Crystal	System	Method	Au-C distance to the leaving ligand in the reactant [Å]	Total Wiberg-Mayer bond order to the leaving ligand	Relaxed force constant of the bond that breaks [N/m]	Bader charge on the leaving ligand in the reactant [e]	Electronic dissociation energy to unrelaxed fragments [kJ/mol]
gas-phase reaction AuCl(CNMe) → AuCl + CNMe	CNMe: methyl isocyanide	PBE0-D3(BJ)	1.902	0.73	319	0.17	277